VS$_{2}$ (space group P6$_{3}$/mmc, No. 194), two-dimensional structure, 4-layer slab by PBEsol → magnetic moment 0.19 μ_B/atom
FeMnV$_{2}$ (space group P4/mmm, No. 123) by PBEsol → magnetic moment 0.12 μ_B/atom
L12 Pt$_{3}$Mn, (111) surface plane, 9.1 Å thick film by r2SCAN → magnetic moment 1.21 μ_B/atom
Ga$_{2}$FeWGe$_{2}$ (space group P$\bar{4}$m2, No. 115) by AM05 → magnetic moment 0.38 μ_B/atom
Co$_{2}$Fe$_{2}$Mn (space group Imm2, No. 44) by r2SCAN → magnetic moment 2.35 μ_B/atom
Cu$_{2}$Co (space group P$\bar{3}$m1, No. 164), (11$\bar{2}$0) surface plane, 3.7 Å thick film by PBE → magnetic moment 0.62 μ_B/atom
hcp Ni (space group P6$_{3}$/mmc, No. 194), (10$\bar{1}$0) surface plane, 16.9 Å thick film by r2SCAN → magnetic moment 0.71 μ_B/atom
CrCuS$_{2}$ (space group R3m, No. 160), (11$\bar{2}$0) surface plane, 6.9 Å thick film by HSEsol → magnetic moment 0.75 μ_B/atom
NiPdCo (space group P3m1, No. 156), (11$\bar{2}$0) surface plane, 5.2 Å thick film by r2SCAN → magnetic moment 1.02 μ_B/atom
Cr$_{2}$SbTe (space group P$\bar{6}$m2, No. 187), (11$\bar{2}$0) surface plane, 8.0 Å thick film by LDA → magnetic moment 1.63 μ_B/atom
CsNiCl3 (space group P63/mmc), (11-20) surface, 14.2 Å film by r2SCAN → magnetic moment 0.40 μ_B/atom
Fe$_{3}$Mn$_{2}$ (space group Fmmm, No. 69) by RPBE → magnetic moment 1.64 μ_B/atom